At the rev-vdW-DF2 level, the reaction Mo(C6H6)(CO)* → Mo(C6H6)* + CO* on Mo(110) precovered with 8.0 O per nm² (1.12 nm² cell) (remark: the barrier may be too high, as the path starts above the reactants' lowest state; the layer rearranges into a higher form than its reference, and a lower one may exist) shows a breaking Mo-C bond distance at the TS of 2.39 Å, a transition-state imaginary-mode wavenumber with immobile slab atoms, sign dropped of 54 cm^-1, a transition-state net Bader charge of the adsorbate of 0.12 e and a ZPE(TS) − ZPE(reactant state) of 0.03 eV.